Simulation summary

At the r2SCAN level, the recoil ejection of Br from the surface of hydroxylated monoclinic HfO2(001), with 7.6 bridging OH per nm², then modified (OH replaced by Br: 3.8 per nm²) (momentum imparted along the outward normal to Br lying 0.87 Å below the uppermost atom and held to the surface by 2 Br-Hf bonds, 1.06 nm² surface cell at 0 K) (remark: not checked against measurements) shows a rigid dissociation energy for loss of neutral Br (no atoms relaxed) of 5.45 eV. At the RPBE//r²SCAN+rVV10 level, the etch step (*O)SiF3 + ClF3(g) → *OClF2 + SiF4(g) (ClF3 breaking the last Si-O back bond; once the site has reacted with 2 HF) on amorphous SiO2 surface with 4.1 fluorine atoms per square nanometer (at the Si atom initially coordinated to three F at 1.56, 1.57 and 1.57 Å and one O at 1.60 Å, breaking the 1.60 Å bond, 1.45 nm² supercell) (remark: r2SCAN+rVV10 missed its lab check on barriers; a lower path may exist; one patch of a glass that a learned potential made; one site of one small amorphous model; the surface is metastable, as it has a lower form) shows an Ea (from the adsorbed state) of 2.25 eV, a transition-state energy relative to the separated reactants of 2.15 eV and a ΔE‡_rev (adsorbed products → TS) of 1.70 eV. According to r2SCAN, an O atom (bonded to 1 In, 1 Ga and 1 Zn; 2.72 Å from the defect) at an O vacancy with one H 2.2 Å away (charge -1; as H on metal; the missing O was bonded to 1 Ga and 2 Zn; the metals nearest to the vacant site are Zn at 1.6 Å, Ga at 1.7 Å, Zn at 1.7 Å, Zn at 2.7 Å and Zn at 3.3 Å) in amorphous InGaZnO4 (remark: such values missed their lab check; a learned potential made the glass; it may ionize in a larger cell; metals trap two of the electrons, and in HSE06 such forms are almost never as stable as charge +1) has a C_Q(¹⁷O) of 4.35 MHz and an asymmetry parameter η of the electric field gradient tensor of 0.61. At the HSE06 (relaxed in HSE06) level, F on O's site in amorphous In-Ga-Zn oxide (In:Ga:Zn = 1:1:2) (at an O site originally bonded to Ga at 1.82 Å, Zn at 1.96 Å, Zn at 1.97 Å) (remark: a learned potential made the glass; not checked against measurements; one site in one model) shows a Fermi level, counted upwards from the conduction band minimum, at which the ion takes two electrons and parts into a neutral O vacancy and a distant ion (charge +1) of 0.44 eV. At the rev-vdW-DF2 level, C* on Si-terminated NbSi2(10-12) with O preadsorbed at a coverage of 11.7 nm⁻² (lateral cell area: 1.53 nm²) (remark: this method missed its lab check on clean surfaces; the surface itself rearranges; the layer has a lower arrangement that the search missed; may include a further rebuilding of the surface) shows a formation energy relative to CH4(g) and H2(g) of 2.11 eV and a change in adsorption energy relative to the clean surface (positive = weaker binding) of 0.35 eV. At the PBEsol ΔSCF on r²SCAN+rVV10 geometries level, a B atom (bonded to 3 Cl, and to O of the surface) of intact adsorbed BCl3 on AlN(0001) with 75% OH and 25% H2O on the top-layer Al sites (coverage = 1.00/nm2) (remark: not checked against measurements; the slab has an unscreened polarization field; the surface is metastable, as it has a lower form; a bond of the surface opens) shows a ΔEB(B 1s) relative to B bound to 3 Cl in BCl3(g) of -2.45 eV. At the DD-PBE0 on HSE06 geometries level, the oxygen-silicon pair (O_i–Si_Al) in sapphire (aluminium oxide) (charge 0, spin 1/2, about C1 symmetry, nucleus: O with 3 Al at 1.83 to 1.94 Å and 1 O at 1.89 Å, 1.89 Å from the atom with the most spin) (remark: this charge is never the stable one) shows an isotropic hyperfine parameter a for ¹⁷O of -69.6 MHz, an anisotropic part b of the ¹⁷O hyperfine interaction (A∥ = a_iso + 2b) of -81.6 MHz, a CQ(¹⁷O) of -4.97 MHz and a Voronoi atomic spin population ρ of 0.457 electrons. At the PBEsol level, tetragonal NbAl3 (niobium trialuminide) (I4/mmm) (D0₂₂, ideal shear in the (110)[1-11] system, relaxed (other stresses zero)) (remark: the same calculation in r2SCAN missed its lab check) shows an ideal shear strength (first maximum of the true stress) of 14.9 GPa. According to harmonic transition-state theory on rev-vdW-DF2, the reaction HfCp2Cl* → HfCpCl* + (Cp)* on Si-terminated HfSi(210) (axes b < c < a) (remark: this method missed its lab check on barriers) has a log10 k_fwd (s⁻¹) at 200 °C of 9.1, a log10 k_fwd (s⁻¹) at 300 °C of 9.8, a log10 k_fwd (s⁻¹) at 400 °C of 10.3 and a log10 of the backward rate constant in site⁻¹ s⁻¹ at 300 °C and unit coverages of 5.7. At the r2SCAN level, the silicon-lithium pair (Si_Ga–Li_Ga) in GaN (gallium mononitride) (charge 0, Cs symmetry, local vibrational mode: the 10th highest of 11, in a phonon gap) (remark: its lab check passed, but had no case like this) shows a harmonic isotope shift for ⁷Li → ⁶Li substitution at the defect Li site of 9.1 1/cm. According to transition-state theory on rev-vdW-DF2//r²SCAN+rVV10, the reaction SiH4(g) → SiH3* + H* (dissociative adsorption) at the two atoms of one dimer (bare As and bare As) on clean InAs(001) β2(2×4) (outermost-layer dimer, 2.96 nm² slab cell) (remark: r2SCAN+rVV10 missed its lab check on barriers) has a log10(rate/s⁻¹) per free site from the gas at 1 Torr, 400 °C of -6.7, a log10(rate/s⁻¹) per free site from the gas at 1 Torr, 550 °C of -4.8, a log10(rate/s⁻¹) per free site from the gas at 1 Torr, 700 °C of -3.4, a log k (base 10, s⁻¹) referenced to the adsorbed state, T = 400 °C of 0.5 and a log k (base 10, s⁻¹) referenced to the adsorbed state, T = 550 °C of 2.6. At the r²SCAN ΔSCF on r²SCAN+rVV10 geometries level, a Cl atom (in Cl4Mo; bonded to Mo, and to 2 Ag of the surface) of the adsorbed product of the step MoCl5 → MoCl4* + Cl* on adsorbate-free Ag (111) facet (coverage = 0.87/nm2) (remark: not checked against measurements; may be in another magnetic state; the product may have lower forms) shows a Cl 2p3/2 binding energy shift relative to Cl bonded to H in gas-phase HCl (work function of the adsorbate-free surface added) of -6.48 eV, a Cl 2p3/2 BE shift, initial-state part (adsorbate-free surface WF added, reference: Cl bonded to H in gas-phase HCl) of -0.36 eV and an electronic relaxation part of the work-function-corrected chlorine 2p3/2 XPS shift vs. Cl attached to H in HCl vapour (Φ of the adsorbate-free surface added) of -6.12 eV. According to HSE06 on r²SCAN geometries, an In atom (bonded to 6 O; 2.54 Å from the defect) at interstitial H (charge +1; as a hydroxyl; nearest metals In at 2.5 Å, In at 2.6 Å, In at 2.8 Å, Ga at 2.9 Å and In at 3.0 Å) in amorphous In-Ga-O with In:Ga = 2:1 (remark: such values missed their lab check, which had only other elements; a learned potential made the glass; includes a lasting rearrangement of the glass; the sign means little, as η is near 1) has a ¹¹⁵In quadrupolar coupling constant C_Q of -119 MHz. At the rev-vdW-DF2 level, Pd in place of one Al atom 4.0 Å below the Al-terminated Al3Ta(110) surface (remark: this method missed its lab check on pure metals) shows a substitution energy of Pd for Al relative to bulk Pd and bulk Al of 0.37 eV. At the RPBE//rev-vdW-DF2 level, the decomposition of surface-bound CH3CH2OH to surface-bound CH3CH2O and H on Mo(110) with 8.9 coadsorbed Cl atoms per nm² (lateral cell area: 1.12 nm²) shows an ETS relative to the gas-phase reactant of 1.90 eV. At the HSE06 on r²SCAN+rVV10 geometries level, perovskite CaTiO3 with 1 Zn for Ti and 1 O vacancy in 8 formula units (lowest arrangement found, stress-free, space group P1) (remark: not checked against measurements) shows a calculated band gap of 3.24 eV. According to RPBE//r²SCAN+rVV10, the reaction N-H* + N-Ti(NMe2)3* → (N)2Ti(NMe2)2* + HNMe2 (later ligand exchange; following N-H* + Ti(NMe2)4 → N-Ti(NMe2)3* + HNMe2; the grafted Ti is bonded to one NH of the surface) on β-Si3N4(0001) with 6.0 NH2 and 6.0 NH per nm² (1.50 nm² cell) (remark: not checked against measurements) has a reaction energy to the infinitely separated products, at the most favorable site found of -0.16 eV. At the rev-vdW-DF2//r²SCAN+rVV10 level, the reaction SiH4(g) + H* → SiH3* + H2(g) (exchange with a surface group; the molecule's Si atom gives one of its own H atoms to the leaving group, and takes the surface's) at a surface Si atom on 2 × 1 H-covered (001) surface of cubic 3C-SiC (lateral cell area of 1.52 nm²) (remark: not checked against measurements) shows an adsorption energy of the reactant before it reacts (negative values mean binding) of -0.17 eV, a reaction energy ΔE, separated reactants → separated products of 0.06 eV, an energy change from separated reactants to products still adsorbed on the surface of 0.04 eV and an energy required to desorb the gaseous product of 0.02 eV. At the PBEsol on HSE06 geometries level, substitutional molybdenum on the zirconium site in monoclinic zirconium oxide (charge 0, spin 1, about C1 symmetry, nucleus: Mo with 7 O at 2.02 to 2.21 Å, part of the defect and with the most spin) shows a Voronoi atomic spin population ρ of 1.504 electrons. At the r²SCAN+rVV10 level, wz-Al0.67Sc0.33N alloyed with As at an anion fraction of 8.33% (cell and ions relaxed to zero stress, single Al32Sc16N44As4 SQS cell) (remark: not checked against measurements) shows a cell parameter a of 3.322 angstrom and a lattice parameter c of 5.124 angstrom. According to r²SCAN+rVV10, the etch step *RuOCl2 + *Cl → RuOCl3(g) (the Ru is an adatom, and takes Cl from the terrace) on Ru(10-10) with a terrace Cl coverage of 1.1 nm⁻² (A = 0.92 nm² per surface cell) (remark: r2SCAN+rVV10's magnetism here may be an artefact) has a zero-point correction to the activation barrier of -0.01 eV. According to RPBE//rev-vdW-DF2, NO adsorbed on Ir(111) with an Cl precoverage of 7.8 nm⁻² (lateral cell area: 1.03 nm²) (remark: the same calculation in rev-vdW-DF2 missed its lab check on clean surfaces; the layer rearranges into a higher form than its reference, and a lower one may exist; the search may have missed a lower arrangement of the layer) has a chemisorption or physisorption energy (negative if bound) of -1.24 eV and a change in adsorption energy relative to the clean surface (positive = weaker binding) of 0.30 eV. At the harmonic transition-state theory on r²SCAN+rVV10//rev-vdW-DF2 level, the reaction (CH3)3CNH2* → CH3C(CH2)(CH3)NH2* + H* on Rh(111) precovered with 9.9 F per nm² (1.01 nm² cell) (remark: the same calculation in rev-vdW-DF2 missed its lab check on clean surfaces' barriers; any barrier to entering the layer is left out; the slab's lower magnetic state isn't used; may be too fast, as any rise to the separated fragments isn't counted) shows a log10 of the reactive sticking probability at 300 °C, assuming no blocking by the layer of 0.0. At the HSE06 level, In on Si's site near the interface of amorphous SiO2 on amorphous InGaZnO4 (0.2 Å into the amorphous SiO2 from interface 1, at a site bonded to 4 O, Fermi level at the VBM of amorphous InGaZnO4, against tetragonal In and Si) (remark: one site in one model; a hybrid's energy for a metal is a doubtful reference; not checked against measurements) shows an E_f (q = 0) of 6.44 eV and an E_f (q = -1) of 7.56 eV. At the RPBE level, three-coordinated Ge defect (2 × Ge, 1 × O neighbors) near the interface of Ge(001) with HfO2 (0.4 Å into the Ge from interface 2, the lower (001) face of Ge against HfO2, total charge 0, reaction: Ge-H + H′2 → Ge-H′ + HH′) (remark: one path at one site in one model; an end point may not be fully relaxed; the path dips below its start; not checked against measurements) shows an initial-state energy EIS referenced to the isolated neutral passivated dangling bond and H2(g) of 0.92 eV. At the r²SCAN ΔSCF level, the zinc-germanium pair (Zn_Ga–Ge_Ga) in β-gallia (charge 0, on the Ga site with 4 O at 1.84 to 1.87 Å, atom: O with 1 Ge at 1.74 Å, 1 Ga at 1.94 Å and 1 Zn at 1.97 Å, 1.7 Å from the defect) (remark: such values missed their lab check) shows an O 1s core-level shift relative to the same site in the perfect crystal of 0.17 eV, an O 1s BE shift referenced to the mean over O sites in the pristine host of 0.29 eV, an initial-state contribution to the O 1s core-level shift relative to the same site in the perfect crystal of 0.17 eV and a core-hole screening component of the oxygen 1s XPS chemical shift vs. the same crystallographic site in the defect-free crystal of 0.00 eV. According to r2SCAN, a Zn atom (bonded to 4 O; 3.59 Å from the defect) at an O vacancy holding one H (charge -1; as H on metal; the missing O was bonded to 2 Ga and 2 Zn; nearest metals Zn at 1.8 Å, Zn at 2.2 Å, Ga at 2.7 Å, Ga at 3.1 Å and Ga at 3.4 Å) in amorphous In-Ga-Zn oxide (In:Ga:Zn = 1:3:6) (remark: such values missed their lab check; a learned potential made the glass; it may ionize in a larger cell; metals trap two of the electrons, and in HSE06 such forms are almost never as stable as charge +1) has a ⁶⁷Zn quadrupole coupling C_Q (eQV_zz/h) of -14.8 MHz and an asymmetry parameter η of the electric field gradient tensor of 0.66. According to r2SCAN, an O atom (bonded to 2 In and 1 Ga; 3.75 Å from the defect) at interstitial H (charge -1; as a hydroxyl; nearest metals Ga at 2.5 Å, In at 2.6 Å, In at 2.7 Å, Zn at 2.8 Å and In at 2.8 Å) in a-In–Ga–Zn–O with cation ratio In:Ga:Zn = 3:1:1 (remark: such values missed their lab check; a learned potential made the glass; it may ionize in a larger cell; metals trap two of the electrons, and in HSE06 such forms are almost never as stable as charge +1) has a C_Q(¹⁷O) of 6.10 MHz and an asymmetry parameter η of the electric field gradient tensor of 0.56. At the HISS level, N on Si's site near the interface of pseudomorphic Si0.75Ge0.25 on Si(001) (0.3 Å into the Si0.75Ge0.25 from interface 1) (remark: one site in one model; shallow levels aren't counted) shows a stable defect charge at EF − EV = 0, with EV that of Si0.75Ge0.25 of 1 e and a q (EF at Si0.75Ge0.25 CBM) of -1 e. At the HSE06 level, H interstitial in an amorphous Sn-Zn mixed oxide (Sn:Zn = 2:1 by moles of metal) (remark: a learned potential made the glass; not checked against measurements; leaves out levels buried in the valence band; some of its traps are shallow in r2SCAN, and may ionise in a larger cell) shows a SD of the filled KS defect eigenvalue over sites, q = -1, OH plus trapped electron pair of 0.62 eV. At the HSE06 level, As on Ge's site next to S on Ge's site in diamond-cubic Ge (Fd-3m) (at the measured lattice, charge +1, C3v symmetry, local vibrational mode: the only one, 2-fold degenerate) shows an ω_harm (64-site cell, 1 k-point) of 314 1/cm. At the RPBE//rev-vdW-DF2 level, SiH3Cl* → SiH2Cl* + H* over RuSi(110) in the CsCl structure type, Ru/Si-terminated, carrying 6.2 CO/nm² (lateral cell area: 0.97 nm²) (remark: not checked against measurements; it may split as it lands) shows an energy of reaction with all species adsorbed separately of -0.26 eV.